Simulation summary

Q: What does DD-r²SCAN give for Cr on Mg's site in MgO (space group Fm-3m) (in its lowest form at each charge) (remark: the supercell may bias an open shell's anisotropy; not checked against measurements)?
A: The lowest principal value of the elastic dipole (positive if it expands the crystal) (charge +2, Fermi level at the valence band top) is 0.6 eV, the middle principal value of the elastic dipole (positive if it expands the crystal) (charge +2, Fermi level at the valence band top) is 0.6 eV and the highest principal value of the elastic dipole (positive if it expands the crystal) (charge +2, Fermi level at the valence band top) is 1.2 eV.

Task: estimate the DFT-HSE06 result for interstitial Cu in alpha-quartz SiO2 (space group P3221) (in its lowest form at each charge) (remark: a doubtful state; not checked against measurements).
Answer: lowest principal value of the elastic dipole (positive if it expands the crystal) (charge -1, Fermi level at the valence band top) -1.0 eV, middle principal value of the elastic dipole (positive if it expands the crystal) (charge -1, Fermi level at the valence band top) 9.7 eV and highest principal value of the elastic dipole (positive if it expands the crystal) (charge -1, Fermi level at the valence band top) 14.3 eV

Task: estimate the DD-r²SCAN result for the C_O–Va_O pair in HfZrO4 (HZO) (space group Pc, monoclinic) (an ordered alloy, in its lowest form at each charge) (remark: not checked against measurements).
Answer: lowest principal value of the elastic dipole (positive if it expands the crystal) (charge +2, Fermi level at the valence band top) 1.1 eV, middle principal value of the elastic dipole (positive if it expands the crystal) (charge +2, Fermi level at the valence band top) 5.6 eV and highest principal value of the elastic dipole (positive if it expands the crystal) (charge +2, Fermi level at the valence band top) 7.6 eV

Q: What does DD-r²SCAN give for interstitial P in zinc-blende InP (space group F-43m) (in its lowest form at each charge)?
A: The lowest principal value of the elastic dipole (positive if it expands the crystal) (charge -1, Fermi level at the valence band top) is 7.1 eV, the middle principal value of the elastic dipole (positive if it expands the crystal) (charge -1, Fermi level at the valence band top) is 10.4 eV and the highest principal value of the elastic dipole (positive if it expands the crystal) (charge -1, Fermi level at the valence band top) is 13.8 eV.